{"formula": "wurtzite AlN", "case": "Be_Al-C_N pair, charge -1, spin 1/2, about C3v symmetry", "xc": "r2SCAN on HSE06 geometries", "net spin on all the Al atoms [electrons]": 0.06, "net spin on all the Be atoms [electrons]": 0.09, "net spin on all the C atoms [electrons]": 0.65, "net spin on all the N atoms [electrons]": 0.21}
{"formula": "α-Al₂O₃", "case": "C_O-C_O pair, charge +1, spin 1/2, about C1 symmetry", "xc": "PBEsol on HSE06 geometries", "net spin on all the Al atoms [electrons]": 0.25, "net spin on all the C atoms [electrons]": 0.59, "net spin on all the O atoms [electrons]": 0.15}